Formula	Case	Method	Remark	Oxygen-17 quadrupolar coupling C_Q [MHz]	Quadrupolar asymmetry
underdense amorphous InGaZnO4 of density 5.53 g/cm³	O atom (bonded to 3 In and 1 Zn; 3.40 Å from the defect) at interstitial H (charge -1; as a hydroxyl; nearest metals Zn at 2.3 Å, In at 2.5 Å, In at 2.6 Å, In at 3.0 Å and Ga at 3.5 Å)	r2SCAN	such values missed their lab check; a learned potential made the glass; metals trap two of the electrons, and in HSE06 such forms are almost never as stable as charge +1; includes a lasting rearrangement of the glass	-2.43	0.54